DFT results

With r²SCAN+rVV10, we obtain for TiN(100) deposited on GaSb(100) (remark: this method failed a lab check: work of separation) a W_sep of 1.09 J/m2.
With r²SCAN+rVV10, we obtain for CaZn2P2(10-11) deposited on SnO2(100) a W_sep of 0.819 J/m2, a shortest distance across the interface of 2.08 Å and an interfacial dipole energy of -1.68 eV.
Calculations on RuO2(100) deposited on SrTiO3(110) with r²SCAN+rVV10 (remark: this method failed a lab check: work of separation) yield a W_sep of 1.74 J/m2.
Calculations on Fm-3m Al(100) on Cmcm Ta3N5(023) with r²SCAN+rVV10 (remark: this method failed a lab check: work of separation) yield a W_sep of 1.48 J/m2.